First-principles data

When CuInZrSe3 (Cmcm) is calculated with r²SCAN with spin–orbit coupling (remark: The undoped crystal's own electrons and holes change the coefficient by 10 μV/K or more up to 10¹⁹ per cm³ at 600 K and up to 10²⁰ at 900 K, and the second set's often at heavier doping and lower temperature too. Those values hang on the gap, and on giving electrons and holes the same relaxation time. r2SCAN usually makes a gap too narrow. HSE06 gives these bands a gap of 0.78 eV), the undoped carriers of each sign (300 K) is 4.5e+15 per cm³, the undoped carriers of each sign (600 K) is 1.4e+18 per cm³ and the undoped carriers of each sign (900 K) is 1.3e+19 per cm³.
When MgCdGe2As4 (I-4) is calculated with HSE06 with spin–orbit coupling, the undoped carriers of each sign (600 K) is 1.6e+14 per cm³ and the undoped carriers of each sign (900 K) is 1.4e+16 per cm³.
When CuScSeS (C2/m) is calculated with r²SCAN with spin–orbit coupling (remark: The undoped crystal's own electrons and holes change the coefficient by 10 μV/K or more up to 10¹⁸ per cm³ at 900 K, and the second set's often at heavier doping and lower temperature too. Those values hang on the gap, and on giving electrons and holes the same relaxation time. r2SCAN usually makes a gap too narrow. HSE06 gives these bands a gap of 1.63 eV), the undoped carriers of each sign (600 K) is 8.6e+15 per cm³ and the undoped carriers of each sign (900 K) is 4.3e+17 per cm³.
When Sr6P3N (R-3) is calculated with HSE06 with spin–orbit coupling, the undoped carriers of each sign (900 K) is 8.9e+15 per cm³.
When nevskite (bismuth monoselenide) is calculated with r²SCAN with spin–orbit coupling (remark: The undoped crystal's own electrons and holes change the coefficient by 10 μV/K or more up to 10²⁰ per cm³ at 300 K, up to 10²⁰ at 600 K and up to 10²¹ at 900 K, and the second set's often at heavier doping and lower temperature too. Those values, of which some even have their sign reversed, hang on the overlap, and on giving electrons and holes the same relaxation time. r2SCAN can close a real gap. HSE06 gives these bands no gap), the undoped carriers of each sign (300 K) is 3.8e+19 per cm³, the undoped carriers of each sign (600 K) is 9.5e+19 per cm³ and the undoped carriers of each sign (900 K) is 1.6e+20 per cm³.
We ran r²SCAN with spin–orbit coupling on YAuSn (P63mc) (remark: The undoped crystal's own electrons and holes change the coefficient by 10 μV/K or more up to 10²⁰ per cm³ at 300 K, up to 10²⁰ at 600 K and up to 10²⁰ at 900 K, and the second set's often at heavier doping and lower temperature too. Those values, of which some even have their sign reversed, hang on the overlap, and on giving electrons and holes the same relaxation time. r2SCAN can close a real gap. HSE06 gives these bands no gap) and found that its undoped carriers of each sign (300 K) is 2.2e+20 per cm³, its undoped carriers of each sign (600 K) is 2.5e+20 per cm³ and its undoped carriers of each sign (900 K) is 3e+20 per cm³.
We ran HSE06 with spin–orbit coupling on AuP (Imma) and found that its undoped carriers of each sign (900 K) is 7.6e+16 per cm³.
When CaB2C2 (I4/mcm) is calculated with HSE06 with spin–orbit coupling, the undoped carriers of each sign (600 K) is 7.9e+15 per cm³ and the undoped carriers of each sign (900 K) is 3.7e+17 per cm³.